Simulation summary

Crystal & Symmetry & Functional & EFG Vzz (Au) [×10²¹ V/m²] & Electric field gradient asymmetry η at the gold nucleus & Magnitude of e²qQ/h at the Au site [MHz] & Au NQR frequency ν_NQR (highest line) [MHz] \\
\hline
InAuAgBa & R3m, rhombohedral & DFT (r2SCAN) & 26.9 & 0.00 & 356 & 178 \\